Computed values

Within HSE12s, Sn<sub>3</sub>Zr<sub>2</sub>Se<sub>10</sub> (C2/m) is found to have a theoretical direct band gap of 1.486 eV. a (11-20)-oriented HfBaAs<sub>2</sub> surface (R-3m) (8.0 Å slab) was studied in HISS+SOC, where its theoretical direct band gap equals 0.949 eV. Within optB88-vdW, a (0 1 0)-oriented LaCO surface (C2/m) (5.9 Å slab) is found to have a theoretical direct band gap of 2.911 eV. Within HSE06 hybrid DFT, a (11-20)-oriented Pb<sub>5</sub>Se<sub>2</sub>Te<sub>3</sub> surface (R-3m) (8.9 Å slab) is found to have a theoretical direct band gap of 1.541 eV. A film, in (110) orientation, of PdBaS<sub>2</sub> (with a thickness of about 11 Å) was studied in DFT (PBEsol), where its theoretical direct band gap equals 0.467 eV. Within vdW-DF2, a (1 0 0)-oriented bismuth oxyselenide surface (C2/c) (16.5 Å slab) is found to have a theoretical direct band gap of 1.566 eV. a (0 0 1)-oriented pyrite-type iron ditelluride surface (12.4 Å slab) was studied in HSE06 hybrid DFT, where its theoretical direct band gap equals 1.549 eV. a (0 1 0)-oriented TlNa<sub>2</sub>As surface (P2<sub>1</sub>/m) (11.3 Å slab) was studied in HISS+SOC, where its theoretical direct band gap equals 1.175 eV.